Calculations on the (10-11) surface of Zr2InN (zirconium indium nitride) (P63/mmc, #194) with r²SCAN+rVV10 yield a surface energy σ of 1.82 J m-2.